Ga2STe2 in Imm2, at 4 GPa by HSE06 -> computed band gap 1.91 eV
SrCaPt2Mg in Imm2, #44, fixed SrCaPt2Ga cell by PET-MAD-S 1.6 (machine-learned potential) -> lowest zone-center optical phonon frequency (negative if imaginary) 76.92 cm-1